First-principles data

With r2SCAN+rVV10, we obtain for Nb2Sn5 (P4/mbm) an E$_f$ of 0.1 eV atom⁻¹.